Compound	Symmetry	Case	Theory	Remark	Result
FeTe2O5Cl	P21/c	-	r2SCAN+U+rVV10	-	minimum tellurium–oxygen bond distance d_min 1.85 Å; minimum iron–oxygen bond distance d_min 1.91 Å; minimum tellurium–chlorine bond distance d_min 2.40 Å
Sc3CoSn	P63/mmc	-	r²SCAN	-	Sc 3d PDOS at EF (states/eV/Sc atom) 0.29; Co 3d PDOS at EF (states/eV/Co atom) 0.11; Sn 5s PDOS at EF (states/eV/Sn atom) 0.007; Sn 5p PDOS at EF (states/eV/Sn atom) 0.16
Ca3La2Sn4	P21/c	-	r²SCAN	-	E_above_hull 0.0 meV/atom; crystal binding energy relative to isolated atoms 3.91 eV/atom; D_calc 5.14 g cm⁻³; E_form (SOC) -0.895 eV/atom
NiPt2Sn4	R-3m	-	r²SCAN	-	real dielectric function ε1(633 nm) -2.6; Im(ε) at 633 nm 21
MgVF5	C2/c	-	r2SCAN+U shifted to the HSE06 gap	-	long-wavelength refractive index 1.47; high-frequency dielectric constant 2.16; refractive index n (λ = 589 nm) 1.48; double refraction at long wavelengths 0.056; refractive-index anisotropy at 589 nm 0.060; reciprocal dispersive power 67
Cs2GaNpCl6	Fm-3m	-	r2SCAN+rVV10	-	density-of-states mass of conduction electrons 30 m_0; NC (300 K) 4.2e+21 per cm³; separation between the lowest conduction band and the next one of the same spin 0.00 eV; effective mass of holes 21 m_0; valence-band density-of-states effective mass 11 m_0; 300 K effective density of valence-band states NV 8.7e+20 per cm³
Tb16B4Br23	C2/m	-	r2SCAN+rVV10	-	(ρλ)_max (worst transport axis) 941 ×10⁻¹⁶ Ω m²; spin polarization of the current -89 %
Ca3Be6(B3O10)(BO3)2F	P63/m	-	r²SCAN	-	average Bader volume of Ca 11.5 Å³; average Bader volume of Be 1.4 Å³; average Bader volume of B 1.3 Å³; average Bader volume of O 13.0 Å³; average Bader volume of F 12.1 Å³
CdScNpO6	P-31c	-	r²SCAN	-	density-of-states mass of conduction electrons 29 m_0; NC (300 K) 3.9e+21 per cm³; E_CB2 − E_CB1 0.00 eV; effective mass of holes 2.3 m_0; valence-band density-of-states effective mass 5.9 m_0; 300 K effective density of valence-band states NV 3.6e+20 per cm³
Rb2InSbI6	R3	-	r2SCAN+rVV10	-	formation energy per atom -0.9 eV/atom
MgAu5Al	P4/mmm	-	r²SCAN	-	formation energy per atom -0.4 eV/atom
SrMn2S4	Fdd2	-	r²SCAN	-	density-of-states mass of conduction electrons 0.61 m_0; NC (300 K) 1.2e+19 per cm³; separation between the lowest conduction band and the next one of the same spin 0.32 eV; effective mass of holes 1.5 m_0; valence-band density-of-states effective mass 1.7 m_0; 300 K effective density of valence-band states NV 5.5e+19 per cm³
Ni2PaO6	C2/m	-	HSE06	-	maximum absolute local magnetic moment on Ni (atomic-sphere integration) 0.69 Bohr magnetons; maximum absolute local magnetic moment on O (atomic-sphere integration) 0.13 Bohr magnetons
Sc3Au2Sn	Cmmm	-	r²SCAN	-	average Sc Bader charge 1.57 e; average Au Bader charge -1.73 e; average Sn Bader charge -1.25 e
PdZn15	P-6m2	-	r²SCAN	-	density of states at the Fermi level 0.15 per eV per atom
SrMg2WN4	Pmn21	-	r2SCAN shifted to the HSE06 gap	-	long-wavelength refractive index 2.22; high-frequency dielectric constant 4.93; refractive index n (λ = 589 nm) 2.30; double refraction at long wavelengths 0.011; refractive-index anisotropy at 589 nm 0.011; reciprocal dispersive power 21
Ge2As2Se5	P-3m1	-	r2SCAN+rVV10	-	splitting of the top two valence bands 0.31 eV
La2NiGa12	P4/nbm	-	r²SCAN	-	optical reflectivity R at 450 nm 61 %; optical reflectivity R at 550 nm 58 %; optical reflectivity R at 633 nm 58 %; optical reflectivity R at 650 nm 58 %
ScZnGaSi	Pmmm	-	r²SCAN	-	density of states at the Fermi level 0.38 per eV per atom
NiAs-type PtSb	P63/mmc	121Sb Mössbauer spectrum	r²SCAN	-	Sb isomer shift δ (vs. InSb) -0.70 mm/s; quadrupole coupling eQV_zz at the Sb site -0.62 mm/s; EFG tensor eigenvalue Vzz for Sb 1.41 ×10²¹ V/m²; asymmetry parameter of the electric field gradient at Sb 0.00
Zr2Pt9Ag	P4/mmm	-	r²SCAN	-	optical reflectivity R at 450 nm 61 %; optical reflectivity R at 550 nm 64 %; optical reflectivity R at 633 nm 61 %; optical reflectivity R at 650 nm 62 %
Li2CaGdF8	I-4	-	r²SCAN	-	theoretical full band gap of the gapped spin channel 6.38 eV
ordered Hg0.5Cd0.5S2C2N2	I-4	-	r²SCAN	-	formation energy per atom 0.2 eV/atom
Li4DyTm3S8	R-3m	-	r2SCAN shifted to the HSE06 gap	4f levels left out	photon energy at which the direct absorption coefficient reaches 1 μm⁻¹ 3.97 eV; theoretical optical absorption onset relative to Eg 1.05 eV; photon energy at which the direct absorption coefficient reaches 10 μm⁻¹ 4.03 eV; direct-transition absorption coefficient α(589 nm) 0.00 per μm; ideal solar cell efficiency for a 0.5 μm thick absorber with direct absorption only 0.1 %